Computed values

r2SCAN gives tetragonal ZrO2 in P42/nmc with non-compensating O vacancies at 1.56% of the O sites (relaxed lattice, Zr32O63 simulation cell) (remark: the same calculation in r2SCAN+rVV10 missed its lab check) an E − E_Pca2_1 of 27.7 meV per formula unit.
r2SCAN predicts that antipolar orthorhombic (Pbca) ZrO2 with Sr on 6.25% of the cation sites and compensating vacancies on 3.12% of the O sites, with the dopants filling adjacent cation planes in turn, normal to the polar phase's c axis (relaxed lattice, Zr30Sr2O62 simulation cell) (remark: not checked against measurements) has an E − E_Pca2_1 of -3.3 meV per formula unit.
HSE06 on r2SCAN+rVV10 geometries predicts that monoclinic ZrO2, space group P21/c, with Gd on 12.5% and Ta on 12.5% of cation sites (σ = 0, single SQS configuration, Zr24Gd4Ta4O64) (remark: not checked against measurements) has an E − E_Pca2_1 of -35.5 meV per formula unit.
r2SCAN+rVV10 gives antipolar orthorhombic (Pbca) Hf0.5Zr0.5O2 with N on 3.12% of the anion sites and compensating vacancies on 1.56% of the O sites (stress-free, one quasi-random Hf16Zr16O61N2 cell) (remark: not checked against measurements) an E − E_Pca2_1 of -12.8 meV per formula unit.
LDA predicts that tetragonal (P42/nmc) Hf0.5Zr0.5O2 with Sb on 18.8% of the cation sites and compensating vacancies on 4.69% of the O sites (stress-free, one quasi-random Hf13Zr13Sb6O61 cell) (remark: the same calculation in r2SCAN+rVV10 missed its lab check; the tetragonal cell is distorted, and is tetragonal only on average) has an E − E_Pca2_1 of -21.3 meV per formula unit.
HSE06 on r2SCAN+rVV10 geometries predicts that baddeleyite-type (P21/c) Hf0.5Zr0.5O2 with 12.5% Nb substitution and 3.12% charge-compensating vacancies, both as a share of cation sites (σ = 0, single SQS configuration, Zr14Hf13Nb4O64) (remark: not checked against measurements) has an E − E_Pca2_1 of -74.7 meV per formula unit.
PBEsol gives antipolar orthorhombic (Pbca) HfO2 with Sc on 6.25% of the cation sites and Ta on 6.25% of the cation sites (stress-free, one quasi-random Hf28Sc2Ta2O64 cell) (remark: not checked against measurements) an E − E_Pca2_1 of -15.2 meV per formula unit.
PBEsol gives tellurium-doped Hf0.5Zr0.5O2, monoclinic P21/c polymorph, 12.5% cation-site doping (σ = 0, single SQS configuration, Hf14Zr14Te4O64) (remark: not checked against measurements) an E − E_Pca2_1 of -54.9 meV per formula unit.
LDA predicts that monoclinic (P21/c) HfO2 with Y on 12.5% of the cation sites and Ta on 12.5% of the cation sites (stress-free, one quasi-random Hf24Y4Ta4O64 cell) (remark: not checked against measurements) has an E − E_Pca2_1 of -31.2 meV per formula unit.
PBEsol gives monoclinic (P21/c) HfO2 with Gd on 6.25% of the cation sites and Ta on 6.25% of the cation sites (stress-free, one quasi-random Hf28Gd2Ta2O64 cell) (remark: not checked against measurements) an E − E_Pca2_1 of -51.1 meV per formula unit.
r2SCAN+rVV10 gives monoclinic ZrO2 of space group P21/c doped with Gd (6.25% of cation sites) and Sc (6.25% of cation sites), compensated by vacancies on 3.12% of O sites (σ = 0, single SQS configuration, Zr28Gd2Sc2O62) (remark: not checked against measurements; a more distorted form of the stress-free polar phase is lower) an E − E_Pca2_1 of -23.0 meV per formula unit.
r2SCAN+rVV10 predicts that antipolar orthorhombic (Pbca) Hf0.5Zr0.5O2 co-doped with 3.12 cat.% La and 3.12 cat.% Ta (σ = 0, single SQS configuration, Hf15Zr15LaTaO64) (remark: not checked against measurements) has an E − E_Pca2_1 of -17.4 meV per formula unit.
LDA gives monoclinic HfO2, space group P21/c, with In on 6.25% and Ta on 6.25% of cation sites (σ = 0, single SQS configuration, Hf28In2Ta2O64) (remark: not checked against measurements) an E − E_Pca2_1 of -41.9 meV per formula unit.
r2SCAN+rVV10 gives P42/nmc HfO2 with 75 cation% Zr layered plane by plane into adjacent cation planes normal to the polar phase's b-axis (relaxed lattice, Zr24Hf8O64 simulation cell) (remark: this method missed its lab check) an E − E_Pca2_1 of 40.4 meV per formula unit.
LDA predicts that P42/nmc-phase HfO2 whose cation sites are 12.5% Lu and whose O sites are 3.12% vacant, the vacancies compensating the dopant (σ = 0, single SQS configuration, Hf28Lu4O62) (remark: the same calculation in r2SCAN+rVV10 missed its lab check) has an E − E_Pca2_1 of -9.4 meV per formula unit.
HSE06 on r2SCAN+rVV10 geometries predicts that yttrium-doped Hf0.5Zr0.5O2, monoclinic P21/c polymorph, 18.8% cation-site substitution, 4.69% of O sites vacant as compensation (σ = 0, single SQS configuration, Hf13Zr13Y6O61) (remark: not checked against measurements; the polar phase is strongly distorted; a more distorted form of the stress-free polar phase is lower) has an E − E_Pca2_1 of -37.3 meV per formula unit.